DFT results

* Ta2S5 (Pmmn): PBEsol (remark: doubtful: the gap is so narrow that the bands may be inverted) hole mass (harmonic mean over directions) 0.848 m_e
* LuYAl2O6 (Imm2, #44), neutral Al vacancy (VAl), 40-atom supercell, referenced to the pure elements: r²SCAN+rVV10 (remark: doubtful: it includes the strain energy of another functional's geometry) formation energy 13.4 eV
* Al6PAs3Sb2 (Cm, #8), neutral As vacancy (VAs) (site 3 of 3), 36-atom supercell, referenced to the pure elements: PBE formation energy 4.0 eV
* ZrSnSi2O8 (Immm, #71): rigid-ion Morse (force field) volume 10 Å³ per atom
* rutile-type PdF2 (P42/mnm), (100) surface, 12.0 Å film: PBEsol density of states within about 0.2 eV of the Fermi level 0.728 states/eV per atom
* GeSiO4 (P21/c, #14), (010) surface, 4.3 Å thin film: vdW-DF-cx (remark: doubtful: it includes the strain energy of another functional's geometry) surface energy 1.3 J/m²
* Si5C3 (P-43m, #215): PET-OMat-S (machine-learned potential) volume 13 Å³ per atom
* SnGeBi4Te8 (C2/m, #12), 2D slab, 2 monolayers: vdW-DF-C09 calculated smallest direct gap 0.606 eV
* NbMoS4 (P-6m2), Bi substituting for Mo, 1 in 4: PBE+D3(BJ) lattice constant a 3.328 Å, lattice constant c 11.82 Å, mean distance from the doped site to its 6 nearest neighbours 2.650 Å, change in volume per atom 5.447 %
* Y2Sc5InN8 (C222): SevenNet-0 (machine-learned potential) formation energy -1.6 eV per atom
* CoCuAl (P3m1), (11-20) surface, 4.0 Å film: PBE mean distance to the nearest neighbour 2.423 Å, distance between the film's outermost nuclei 2.932 Å, shortest distance between two atoms 2.219 Å
* PtPdGe2 (P21), neutral Pt-on-Ge antisite (7-fold site), 32-atom cell, from the pure elements: PBEsol formation energy 0.2 eV